Calculated properties

niobium nitride Nb2N [#162], interstitial aluminum atom by optB86b-vdW on r²SCAN geometries (remark: not checked against measurements; it pushes an atom of N off its site) => impurity formation energy of Al with μ_Al = E_bulk(Al) 4.94 eV
excess Ru atom in non-crystalline Al3O3N, q = +4, E_F = E_g/2 above the VBM, average of the lowest-energy sites of all cells by r²SCAN+rVV10 on r²SCAN geometries (remark: not checked against measurements; a learned potential made the glass) => E_sol vs. bulk Ru 6.70 eV, incorporation energy relative to an isolated Ru atom 0.03 eV
non-crystalline sp² BN, one H2 molecule, most stable site in a single supercell, center 2.99 Å from the nearest unperturbed host atom, shortest guest–host distance d(H–N) = 2.99 Å by r²SCAN on r²SCAN+rVV10 geometries (remark: not checked against measurements; the glass is a bond-switching model; for the intact gas, which may also react with the glass) => ΔE_sol (free gas → dissolved state, negative if exothermic) -0.07 eV
excess Si atom in non-crystalline W2N, starting positions at the largest voids, after relaxation, mean over sites by RPBE on r²SCAN geometries (remark: not checked against measurements; a learned potential made the glass; the glass settled further at some sites) => E_sol vs. bulk Si 0.36 eV
excess Bi atom in non-crystalline Si3N4, q = +2, E_F = E_g/2 above the VBM, average of the lowest-energy sites of all cells by r²SCAN (remark: not checked against measurements; a learned potential made the glass; the guest binds to a flaw of the glass in some cells) => E_sol vs. bulk Bi 4.28 eV, incorporation energy relative to an isolated Bi atom 2.00 eV
excess Li atom in non-crystalline ZnSnO3, q = +1, E_F = E_g/2 above the VBM, average of the lowest-energy sites of all cells by DD-PBE0 on r²SCAN geometries (remark: not checked against measurements; a learned potential made the glass) => incorporation energy relative to an isolated Li atom -5.26 eV
Pd [#225], O bound to a monovacancy, oxygen uptake from gaseous O2 at a site bordered by 3 Pd, counting the cost of creating the vacancy by r²SCAN (remark: not checked against measurements; run without spin, though r2SCAN would give the crystal moments) => solution energy without ZPE correction 0.96 eV, heat of solution with zero-point correction 0.99 eV
Zr [#194], substitutional ruthenium dopant by r²SCAN (remark: not checked against measurements) => impurity formation energy of Ru with μ_Ru = E_bulk(Ru) 0.17 eV
titanium silicide Ti5Si3 [#193], ruthenium substituting for titanium, most stable of the symmetry-inequivalent sites by RPBE on r²SCAN geometries (remark: not checked against measurements) => solution energy of Ru relative to bulk Ru and bulk Ti -0.02 eV
densified amorphous SiO2, one CO molecule, at one cell's lowest site, centred 2.42 Å from the nearest atom of the undisturbed glass, closest contact C to O 2.60 Å by rev-vdW-DF2 on r²SCAN+rVV10 geometries (remark: not checked against measurements; the glass is a bond-switching model) => ΔE_sol (free gas → dissolved state, negative if exothermic) 0.37 eV
Ru-Al compound RuAl [#221], interstitial fluorine atom, lowest-energy site, F coordinated by 2 Al and 2 Ru, F from HF with H2 as by-product by r²SCAN (remark: not checked against measurements) => solution energy without ZPE correction 3.70 eV, heat of solution with zero-point correction 3.65 eV
Ti-Al compound TiAl [#123], nitrogen trapped by the aluminum vacancy, N neighboring 1 Al and 4 Ti, vacancy creation included, reference states: N2(g) for added N, elemental aluminum for removed Al by r²SCAN (remark: not checked against measurements; run without spin, though r2SCAN would give the crystal moments) => solution energy without ZPE correction -0.03 eV, heat of solution with zero-point correction -0.01 eV